Computed values

DD-r2SCAN predicts that a Bi substitutional on Sn in rutile tin(IV) oxide (P42/mnm) (net spin 0 μB at charge +1 and 1 μB at charge 0) (remark: such values missed their lab check) has a reorganisation energy λ for q = +1, starting at the q = 0 equilibrium geometry of 1.06 eV, a HR factor, q = +1, starting at the q = 0 geometry of 17, an effective vibrational quantum ħΩ at charge +1 along the generalized coordinate Q between charge states +1 and 0 of 60 meV, an effective vibrational quantum ħΩ at charge 0 along the generalized coordinate Q between charge states +1 and 0 of 56 meV and an emission linewidth at 0 K for hole capture by the 0 charge state of 0.59 eV.
RPBE on r2SCAN geometries gives La_Ta in a-Ir45Ta55 (mean over sites) (remark: not checked against measurements; a learned potential made the glass; only 2 sites gave a value) an E_f of the substitutional defect relative to bulk La and bulk Ta of 2.92 eV.
r2SCAN+rVV10//rev-vdW-DF2 gives the reaction Mo(N(CH3)2)4* + H* → Mo(N(CH3)2)3* + HN(CH3)2* on Si-terminated Mo5Si3(110) (remark: the same calculation in rev-vdW-DF2 missed its lab check; a lower path, on which other bonds change too, may exist; a much lower path may exist) a ΔE‡ from the separately adsorbed reactants of 2.15 eV.
r2SCAN gives the (1 0 0) facet of Si2N2O (disilicon dinitride oxide) (Cmc21) (sinoite structure, axes c < b < a, 17.8 Å slab, relaxed in the 1×1 cell, a cut that shares one atomic plane's atoms between the two sides, with O outermost on both sides, for the Si atom 1.22 Å below the outermost atom) (remark: may depend on the slab's thickness; the clean faces are a reconstruction, which may need heat to form; the slab may have begun to change phase, so it may depend on the thickness) an outward relaxation relative to the bulk-terminated position of -0.23 angstrom, a lateral displacement relative to the bulk-terminated position of 0.53 angstrom, a q_Bader of 3.09 e and a minimum Si-O distance of 1.732 angstrom.
DD-r2SCAN predicts that a substitutional Au atom next to vanadium in an interstitial position in c-elemental silicon (in its lowest form at each charge) (remark: the spin is unsure) has an Ω_rel at q = 0 of 9.3 Å³, a lowest (most negative or least positive) strain derivative of the formation energy among defect orientations, (001) biaxial tension, q = 0 of -85 meV/%, a max. slope of formation energy vs. (001) biaxial tensile strain across orientational variants of the defect, charge 0 of -48 meV/%, a lowest slope of formation energy vs. tensile strain among defect orientations, uniaxial stress along [110], charge 0 of -60 meV/% and a highest slope of formation energy vs. tensile strain among defect orientations, uniaxial stress along [110], charge 0 of -18 meV/%.
r2SCAN gives a free-standing (0001) slab, 1 nm thick, of Al3 Cu2 (P-3m1) (10 atomic layers, both faces Al-terminated and cut 0.95 Å above the next Cu layer, 300 K, current along [11-20]) (remark: not checked against measurements) a Sharvin conductance per unit width of 9.99 G₀/nm, an area-normalized ballistic conductance of 0.776 ×10¹⁵ S/m², a per-area ballistic conductance ratio (G/A)/(G/A)_bulk of 1.42 and an electrical conductivity normalized to the bulk value for the same constant relaxation time of 1.16.
LAK on r2SCAN geometries predicts that an O atom (bonded to 2 In and 2 Zn; 3.99 Å from the defect) at interstitial H (charge -1; as H on metal; nearest metals In at 1.8 Å, Zn at 1.8 Å, Zn at 2.8 Å, Zn at 2.9 Å and Zn at 3.0 Å) in In-Zn-O in the amorphous phase (In:Zn at. ratio 1:5) (remark: such values missed their lab check; a learned potential made the glass; usually not the lowest form at this charge) has a ¹⁷O quadrupole coupling constant (C_Q) of -2.18 MHz.
HSE06 gives migration of the Cl interstitial in cubic yttrium(III) oxide (Ia-3) (path: the lowest for long-range travel, charge +1) (remark: a rival form or path lies close; not checked against measurements) a migration volume ΔV_m = ∂E_m/∂P of -1.7 Å³, a rate of change of the diffusion barrier with equibiaxial tensile strain in the (001) plane, lowest value over orientations of -15 meV/%, a strain derivative of the migration barrier for biaxial strain in the (001) plane (tensile positive), maximum over orientations of 54 meV/%, a lower limit over orientations of the slope of hopping barrier versus tensile strain, uniaxial loading along [110] of -31 meV/% and a (∂E_m/∂ε)_max over orientations, uniaxial stress along [110], tension positive of 65 meV/%.
LAK on r2SCAN geometries predicts that an O atom (bonded to 1 In, 1 Ga and 1 Zn; 3.40 Å from the defect) at interstitial H (charge +1; as a hydroxyl; nearest metals In at 2.6 Å, Ga at 2.6 Å, In at 2.7 Å, In at 3.1 Å and In at 3.2 Å) in amorphous In-Ga-Zn oxide (In:Ga:Zn = 2:1:3) (remark: such values missed their lab check; a learned potential made the glass; includes a lasting rearrangement of the glass) has a ¹⁷O quadrupole coupling constant (C_Q) of 4.98 MHz.
HSE06 gives a vanadium substitutional on Zr in m-zirconium oxide (in its lowest form at each charge) (remark: the supercell may bias an open shell's anisotropy; not checked against measurements) a rate of change of formation energy with (001) in-plane biaxial tensile strain at charge 0 of 149 meV/% and a formation energy change per unit tensile strain under [100] uniaxial stress, defect charge 0 of 28 meV/%.
r2SCAN predicts that an O atom (bonded to 3 Ga; 3.87 Å from the defect) at an O vacancy holding one H (charge -1; as H on metal; the missing O was bonded to 3 Ga; nearest metals Ga at 2.0 Å, Ga at 2.2 Å, Ga at 2.2 Å, Ga at 3.4 Å and In at 3.5 Å) in amorphous In-Ga oxide (In:Ga = 1:5) (remark: not checked against measurements; a learned potential made the glass; it may ionize in a larger cell; metals trap two of the electrons, and in HSE06 such forms are almost never as stable as charge +1; without the cell's charged background, about 0.2 eV higher per unit of positive charge; with the core hole its sign may differ) has an O 1s binding energy shift in the initial-state approximation, relative to the O mean in the pristine film of 0.44 eV and an O 1s binding energy shift in the initial-state approximation, relative to the same atom without the defect of -0.01 eV.
r2SCAN gives a Zn atom (neighbours O at 1.95, 1.96 and 2.02 Å; H at 1.62 Å; nearest metal Zn at 2.65 Å; 1.62 Å from the defect) at an O vacancy holding one H (charge -1; as H on metal; the missing O was bonded to 3 Zn; nearest metals Zn at 1.7 Å, Zn at 1.7 Å, Zn at 2.8 Å, Zn at 3.1 Å and In at 3.1 Å) in In-Zn-O in the amorphous phase (In:Zn at. ratio 1:2) (remark: not checked against measurements; a learned potential made the glass; it may ionize in a larger cell; metals trap two of the electrons, and in HSE06 such forms are almost never as stable as charge +1; includes a lasting rearrangement of the glass; without the cell's charged background, about 0.2 eV higher per unit of positive charge; with the core hole its sign may differ) a Zn 1s binding energy shift in the initial-state approximation, relative to the Zn mean in the pristine film of 0.56 eV and a Zn 1s binding energy shift in the initial-state approximation, relative to the same atom without the defect of 0.64 eV.
RPBE gives SiO2 (P41212) (α-cristobalite structure, in tension along [110], other stresses relaxed) (remark: past the first instability in r2SCAN) a true tensile stress at 47.5% strain of 56.2 GPa and a true tensile stress at 48.8% strain of 56.5 GPa.
PBE0-D3(BJ)//ωB97X-D3(BJ) gives the reactant complex of the gas-phase oxygen transfer Mo(EtCp)2 + N2O → MoO(EtCp)2 + N2 (triplet) (remark: not checked against measurements) a relative enthalpy ΔH at 298 K (isolated reactants taken as zero) of -8.9 kJ mol⁻¹.
r2SCAN+rVV10 predicts that the etch step *Ta + *OH + HF(g) + HF(g) → *Ta-F + HF(g) + H2O(g) (HF turning OH into H2O, with a second HF as the proton's relay) on amorphous Ta2O5 slab terminated with OH at an areal density of 4.7 nm⁻² (at a site with one Ta that starts bonded to O at 1.88, O at 1.89, O at 1.90, O at 1.91 and O at 2.05 Å, 1.27 nm² cell) (remark: one patch of a glass that a learned potential made; the surface is metastable, as it has a lower form) has a change in zero-point energy from the adsorbed reactant to the transition state of 0.03 eV, a ΔE_ZPE of the transition state vs. separated reactants of 0.17 eV, a ΔE_ZPE (coadsorption of both molecules, before reaction) of 0.15 eV and a vibrational zero-point energy of the separated products relative to that of the separated reactants of 0.04 eV.
rev-vdW-DF2 predicts that HCN adsorbed on Si-terminated tetragonal WSi2(112) precovered with 14.5 Si per nm² (1.24 nm² cell) (remark: an adsorbed state may be short-lived; the search may have missed a lower arrangement of the layer) has a closest C(ads)–Si(surf) contact of 1.96 angstrom, a closest N(ads)–Si(surf) contact of 1.76 angstrom, an intramolecular C–H bond length of the adsorbed species of 1.11 angstrom and an intramolecular C–N bond length of the adsorbed species of 1.27 angstrom.